[GGA-PBEsol] GaAlP2 (P3m1), at 2 GPa: lattice constant a = 3.816 Å, lattice constant c = 6.284 Å, density = 3.325 g/cm³, mean distance to the nearest neighbour = 2.341 Å, shortest distance from P to its first shell of neighbours = 2.340 Å, longest distance from P to its first shell of neighbours = 2.356 Å
[PET-OMat-S (machine-learned potential)] Ru2NiSi6 (I4/mmm, #139) (remark: without LO-TO splitting): top optical phonon = 335 cm-1
[LDA] InB3N4 (Pmm2, #25) (remark: doubtful: so small a gap may close between the k-points): calculated band gap = 0.03 eV
[rev-vdW-DF2] WMoSTe3 (P3m1, #156), +1% biaxial strain in the (0001) plane: strain normal to the (0001) plane = -0.519 %
[LDA] ScB5N6 (R32) (remark: doubtful): hole mass (harmonic mean over directions) = 2.152 m_e
[r²SCAN] ordered Sn0.25Ge0.5625Si0.1875 (P3m1, #156), +3% uniaxial strain along [0001]: volume = 25.7 Å³/atom
[GGA-PBE] Mg3FeB8 (Cmmm), +1.5% biaxial strain in the (001) plane, other dimensions held: net moment = 0.15 μB/atom
[GGA-PBE] NaMnAs (P4/nmm, #129) (remark: not the ground state): calculated band gap = 0.00 eV